Calculated properties

formula	space group	theory	bulk modulus [GPa]
Li2MnSiO4	Pmn21	r2SCAN	95
calcium molybdenum tin oxide (Ca47MoSn16O16)	I4/mmm	r2SCAN	61
Al8Sn	I4/mmm	r2SCAN	82
La2GaGe2	C2/m	r2SCAN+rVV10	68
Y2C2S	C2/c	r2SCAN	96
Nb-Ni-Rh compound NbNi4Rh	F-43m	r2SCAN	243
La-Y compound La31Y	Pm-3m	r2SCAN	23
BeAl2SiN4	I-42m	r2SCAN	219